{"compound": "Sc5Si2Te", "space_group": "Fmmm", "system": "phosphorus replacing tellurium, 1 out of 4", "method": "r2SCAN", "density of states within about 0.4 eV of the Fermi level [states/eV per atom]": 1.149}
{"compound": "lanthanum scandium titanium oxide (La2ScTiO6)", "space_group": "P2_1/c", "system": "(010) surface plane, d_slab = 5.7 Å", "method": "r2SCAN", "remark": "doubtful: the result may have an error that comes from the set-up or the analysis", "largest spin moment on one atom [μB]": 0.454}